With rev-vdW-DF2, we obtain for AgMoP₂S₆ in P2/c, #13 an electronic density of states near the Fermi level (within about 0.4 eV) of 0.202 states/eV per atom.
Calculations on Ti3GaN2 in P63/mmc (at 10 GPa) with HISS yield an electronic density of states near the Fermi level (within about 0.4 eV) of 0.357 states/eV per atom.
Calculations on lanthanum rhodium germanide (LaRh₆Ge₄) in P-6m2, #187 with r2SCAN meta-GGA yield an electronic density of states near the Fermi level (within about 0.4 eV) of 0.391 states/eV per atom.
Calculations on the Ni-Pt-Al compound Ni₃Pt₉Al₄ in Amm2, #38 with r2SCAN meta-GGA yield an electronic density of states near the Fermi level (within about 0.4 eV) of 0.661 states/eV per atom.
Calculations on the Ti-W-Al compound Ti₆W₅Al in Immm, #71 (ε_[100] = +3%, uniaxial) with r2SCAN meta-GGA yield an electronic density of states near the Fermi level (within about 0.4 eV) of 1.054 states/eV per atom, a strain energy per atom of 7.609 meV per atom and a tension-positive uniaxial stress of 5.294 GPa.
With HSE06 hybrid DFT, we obtain for the Au-Cd compound Au₈Cd₃ in C2/m, #12 an electronic density of states near the Fermi level (within about 0.4 eV) of 0.242 states/eV per atom.
With vdW-DF-cx, we obtain for calcium cadmium copper oxide (CaCdCu₄O₆) in Pmm2, #25 (+1% (001) biaxial strain, out-of-plane dimension fixed) an electronic density of states near the Fermi level (within about 0.4 eV) of 0.298 states/eV per atom.
With DFT (PBEsol), we obtain for Ga₇N₃As₄ in R3m, #160 an electronic density of states near the Fermi level (within about 0.4 eV) of 0.081 states/eV per atom.
With DFT (PBEsol), we obtain for titanium vanadium cobalt germanide (TiV₃Co₄Ge₄) in Pm, #6 an electronic density of states near the Fermi level (within about 0.4 eV) of 0.865 states/eV per atom.
Calculations on nickel phosphide (Ni₃P) in I-4, #82 (ε_[001] = +1.2%, uniaxial) with r2SCAN meta-GGA yield an electronic density of states near the Fermi level (within about 0.4 eV) of 0.614 states/eV per atom, a strain energy per atom of 0.608 meV per atom and a tension-positive uniaxial stress of 1.726 GPa.
With vdW-DF, we obtain for Ta₂MnS₂Se₄ in P3m1, #156 (ISPIN = 1) an electronic density of states near the Fermi level (within about 0.4 eV) of 0.768 states/eV per atom.
With DFT (PBEsol), we obtain for Sc8Ge2N2Se3S in C2/m an electronic density of states near the Fermi level (within about 0.4 eV) of 0.344 states/eV per atom.
With DFT (PBEsol), we obtain for the Ca-Au-In compound CaAuIn in Pnma, #62 (pressure: 2 GPa) an electronic density of states near the Fermi level (within about 0.4 eV) of 0.441 states/eV per atom.
Calculations on gold indium antimonide (Au₃InSb₂) in Cmcm, #63 (ε_[100] = +1%, uniaxial) with DFT (PBEsol) yield an electronic density of states near the Fermi level (within about 0.4 eV) of 0.368 states/eV per atom, a strain energy per atom of 0.256 meV per atom and a tension-positive uniaxial stress of 0.436 GPa.
With r2SCAN meta-GGA, we obtain for the Sr-Ir-Co-Pd compound Sr₈Ir₄CoPd₃ in R3m, #160 an electronic density of states near the Fermi level (within about 0.4 eV) of 0.600 states/eV per atom, a DOS spin polarization near EF of -9.91 % and a largest local spin magnetic moment μ_spin of 1.840 Bohr magnetons.
With r2SCAN meta-GGA, we obtain for iridium platinum cobalt silicide (IrPtCo₆Si₄) in Pm, #6 an electronic density of states near the Fermi level (within about 0.4 eV) of 0.545 states/eV per atom, a DOS spin polarization near EF of -33.05 % and a largest local spin magnetic moment μ_spin of 1.255 Bohr magnetons.
Calculations on ZrTiMo2Si2 in Pmn21 with r2SCAN+SOC yield an electronic density of states near the Fermi level (within about 0.4 eV) of 0.465 states/eV per atom.
Calculations on barium silver tin selenide (BaAg₂SnSe₄) in I-4, #82 with BLYP (remark: doubtful: the cell's symmetry or starting geometry may have kept it from a lower structure) yield an electronic density of states near the Fermi level (within about 0.4 eV) of 0.432 states/eV per atom.
Calculations on the Hf-Zn-Mn compound HfZnMn in I4mm, #107 with DFT-LDA yield an electronic density of states near the Fermi level (within about 0.4 eV) of 0.979 states/eV per atom and a largest local spin magnetic moment μ_spin of 1.285 Bohr magnetons.
With OFR2, we obtain for zirconium boride (ZrB₁₂) in Fm-3m, #225 (-1.2% equibiaxial strain in (111)) an electronic density of states near the Fermi level (within about 0.4 eV) of 0.100 states/eV per atom, a strain energy per atom of 4.713 meV per atom and a direction-averaged in-plane stress σip (positive for tension) of -7.835 GPa.
With TASK, we obtain for zirconium platinum germanide (ZrPtGe) in Pnma, #62 an electronic density of states near the Fermi level (within about 0.4 eV) of 0.195 states/eV per atom.
Calculations on magnesium cobalt aluminum silicide (Mg₄Co₈Al₃Si) in Pm-3m, #221 with r2SCAN+rVV10 (remark: doubtful) yield an electronic density of states near the Fermi level (within about 0.4 eV) of 0.462 states/eV per atom.
Calculations on ordered La₂Ni₃RhSi₀.₅Ge₃.₅ in I-42m, #121 with r2SCAN meta-GGA yield an electronic density of states near the Fermi level (within about 0.4 eV) of 0.581 states/eV per atom, a G_VRH of 50.89 GPa, an aggregate Young's modulus Y (VRH) of 134.4 GPa, an elastic constant C11 of 156.8 GPa, an elastic constant C12 of 112.1 GPa and an elastic constant C13 of 102.0 GPa.
Calculations on Ti7Ga2O6 in C2/m with r2SCAN meta-GGA yield an electronic density of states near the Fermi level (within about 0.4 eV) of 0.393 states/eV per atom.
Calculations on cobalt silicide (Co₃Si) in Pm-3m, #221 (ISPIN = 1) with PBEsol+SOC yield an electronic density of states near the Fermi level (within about 0.4 eV) of 1.555 states/eV per atom and an energy relative to the ferromagnetically initialized state of 4.40 meV per Co atom.
With r2SCAN meta-GGA, we obtain for the Cr-Pt-Au compound CrPt₆Au in P4/mmm, #123 (AFM stacking of FM (001) layers) an electronic density of states near the Fermi level (within about 0.4 eV) of 1.009 states/eV per atom and a largest local spin magnetic moment μ_spin of 3.043 Bohr magnetons.
Calculations on hafnium molybdenum nitride (Hf₄MoN₃) in P6₃/mmc, #194 with mBEEF yield an electronic density of states near the Fermi level (within about 0.4 eV) of 0.502 states/eV per atom.
Calculations on In₂B₄PSb₅ in P3m1, #156 (+0.75% equibiaxial strain in (0001)) with DFT (PBEsol) yield an electronic density of states near the Fermi level (within about 0.4 eV) of 0.340 states/eV per atom.
Calculations on La₄FeCuCo₂Ge₈ in Cm, #8 (pressure: 7.5 GPa) with HSE06 hybrid DFT yield an electronic density of states near the Fermi level (within about 0.4 eV) of 0.293 states/eV per atom.
With PBEsol+SOC, we obtain for the U-Pd-Sn compound UPd₂Sn₂ in I4/mmm, #139 an electronic density of states near the Fermi level (within about 0.4 eV) of 1.582 states/eV per atom, a largest local spin magnetic moment μ_spin of 2.034 Bohr magnetons and a maximum magnitude of the site-projected orbital moment of 3.404 Bohr magnetons.
With DFT (PBEsol), we obtain for the Co-Pd-Pt-Ni compound Co₂PdPtNi₅ in P-1, #2 (100% unlike-species pairs, P-1 ordering) (remark: doubtful: it relaxed to a cell whose proportions differ from the given one's by over 8%) an electronic density of states near the Fermi level (within about 0.4 eV) of 1.294 states/eV per atom, a DOS spin polarization near EF of -63.43 %, a largest local spin magnetic moment μ_spin of 1.855 Bohr magnetons and a total energy with respect to the Cm-ordered phase of -0.442 meV per atom.
With r2SCAN meta-GGA, we obtain for zirconium vanadium germanide (Zr₄VGe₃) in I4/mcm, #140 an electronic density of states near the Fermi level (within about 0.4 eV) of 0.662 states/eV per atom.